Simulation summary

RPBE ΔSCF on r2SCAN+rVV10 geometries run on bare Cu(111) surface, surface Cu atom (bonded to 9 Cu, and to 2 C of the adsorbate; 0.1 Å above the adsorbate-free surface's top heavy atom; one of 2 alike) beside intact adsorbed 3-hexyne, adsorbed at a surface density of 0.67 × 10¹⁴ per cm² (remark: its lab check passed, but had no case like this) finished: Cu 2p3/2 binding energy (referenced to the Fermi level, calibrated to one measured line) = 932.83 eV, XPS chemical shift of Cu 2p3/2 from the substrate component = 0.02 eV
HSE06 ΔSCF on r2SCAN+rVV10 geometries run on hydroxylated β-Ga2O3(010) surface with 5.8 terminal and 5.8 bridging OH groups per nm², C atom (in CH3Ga; bonded to 3 H and Ga) of the adsorbed product of the step O-H* + O-GaMe2* → (O)2GaMe* + CH4 (earlier: GaMe3 binds at O-H and loses Me as CH4), adsorbed at a surface density of 0.73 × 10¹⁴ per cm² (remark: not checked against measurements; the product may have lower forms) finished: C 1s BE shift relative to C coordinated to 3 H and one Ga in trimethylgallium (TMG) vapor = -1.04 eV
HSE06 ΔSCF on r2SCAN+rVV10 geometries run on hydroxylated α-cristobalite SiO2(101) (single silanols, 4.9 OH/nm²), O atom (in C4H12NO3Si; bonded to O and Si) of the adsorbed product of the step O-SiH2(NHtBu)* + O3 → O-SiH(NHtBu)(OOOH)* (earlier: SiH2(NHtBu)2 binds at O-H and loses NHtBu as tBuNH2), adsorbed at a surface density of 0.61 × 10¹⁴ per cm² (remark: not checked against measurements; the product may have lower forms; less sure, as electrons probably drifted into a level that the hole pulls down) finished: BE(O 1s) − BE(O 1s, O bonded to O in O3 gas) = -2.84 eV
hybrid DFT (HSE06) run on an O vacancy with added H near the interface of orthorhombic Hf0.5Zr0.5O2(100) on amorphous SiO2, 1.8 Å into the orthorhombic Hf0.5Zr0.5O2 from interface 1 (remark: one site in one model; the defect moves or rebonds away from this site; the passivant doesn't stay bonded at the defect; a nearby site is lower; a lower state of another sort isn't counted; includes a wider rearrangement of the stack; its depth differs with its charge; not checked against measurements) finished: ΔE_r of passivation by H2 gas (ΔE_r < 0 exothermic), E_F = midgap of orthorhombic Hf0.5Zr0.5O2 = 0.39 eV